MgTi2CN2 (Immm) | r2SCAN | bulk modulus B_0 230 GPa